Simulation summary

- monoclinic HfO2 in P21/c, interstitial N, charge +3, C1 symmetry: HSE06 at r2SCAN's lattice mean N–O distance (defect N to 2 O neighbours) 1.250 Å
- monoclinic ZrO2 in P21/c, interstitial N, charge +1, C1 symmetry: HSE06 at r2SCAN's lattice mean N–O distance (defect N to 2 O neighbours) 1.450 Å
- ZnGaInO4 in P2/m, N_O defect, Ga/Zn row ordering, q = +4, point group C1: RPBE at r2SCAN's lattice (remark: further local modes may be missing) mean N–O distance (defect N to 2 O neighbours) 1.373 Å